DFT results

Task: estimate the harmonic transition-state theory on rev-vdW-DF2 result for decomposition of adsorbed CH₃CO to adsorbed CH₃ and adsorbed CO on the Ir(100) surface (remark: this method missed its lab check on barriers).
Answer: log10 of the forward rate coefficient in s⁻¹ at 200 °C 0.0, log10 of the forward rate coefficient in s⁻¹ at 300 °C 2.3, log10 of the forward rate coefficient in s⁻¹ at 400 °C 4.0 and log10 of the reverse rate constant in s⁻¹ at 300 °C, per site at unit coverages -3.4

Task: estimate the harmonic transition-state theory on optB88-vdW//rev-vdW-DF2 result for the dissociation of adsorbed HCOOH into COOH* and H* on Ru(0001) bearing 2.9 trimethylenemethane per nm² (1.02 nm² cell, tmm: trimethylenemethane) (remark: the same calculation in rev-vdW-DF2 missed its lab check on clean surfaces' barriers; the barrier may be far too high, as the top wasn't joined to the reactant; no saddle, as the path falls straight to the products).
Answer: log10 of the forward rate coefficient in s⁻¹ at 200 °C 7.3, log10 of the forward rate coefficient in s⁻¹ at 300 °C 8.3, log10 of the forward rate coefficient in s⁻¹ at 400 °C 9.0 and log10 of the reverse rate constant in s⁻¹ at 300 °C, per site at unit coverages 3.8

Task: estimate the harmonic transition-state theory on r²SCAN+rVV10//rev-vdW-DF2 result for the reaction Mo(CH2CHCH2)Cp(CO)2* + O* → Mo(CH2CHCH)Cp(CO)2* + OH* on Mo(110) precovered with 4.6 O per nm² (surface cell area 1.75 nm²) (remark: the same calculation in rev-vdW-DF2 missed its lab check on clean surfaces' barriers; may be too fast, as any rise to the separated fragments isn't counted).
Answer: log10 of the forward rate constant in site⁻¹ s⁻¹ at 200 °C and unit coverages -3.1, log10 of the forward rate constant in site⁻¹ s⁻¹ at 300 °C and unit coverages -0.3 and log10 of the forward rate constant in site⁻¹ s⁻¹ at 400 °C and unit coverages 1.7

Task: estimate the harmonic transition-state theory on RPBE//rev-vdW-DF2 result for the dissociation of adsorbed SiH₂Br to adsorbed SiHBr and H on Sc/Si-terminated ScSi(010) (unit cell with c < a < b) (remark: a bond is so stretched that an adsorbate may be little more than its pieces; the saddle has no imaginary mode on a rigid slab).
Answer: log10 of the forward rate coefficient in s⁻¹ at 200 °C 6.4, log10 of the forward rate coefficient in s⁻¹ at 300 °C 7.4 and log10 of the forward rate coefficient in s⁻¹ at 400 °C 8.1